According to mBEEF, the point defect As_Si (6-fold site) in TaMoSi [P-62m, #189] (1 out of 9) (remark: doubtful: it includes the strain energy of another functional's geometry) has a substitution energy of 0.33 eV.
At the N12 level, Hf4AuGeN2 [P-6m2, #187] shows a density of states within about 0.2 eV of the Fermi level of 0.368 states/eV per atom.
At the PBEsol level, the neutral point defect Va_Co (site 4 of 4) in Hf3Co8Cu [R3m, #160] (36-atom simulation cell) shows a mean outward shift of the defect site's first shell of neighbours of -0.024 Å and a largest shift of a host atom of 0.085 Å.
According to PET-MAD-S 1.6+D3(BJ) (machine-learned potential), MgS [P42/mnm, #136] has an elastic constant C44 of 16.51 GPa and a Poisson's ratio (Hill average) of 0.378.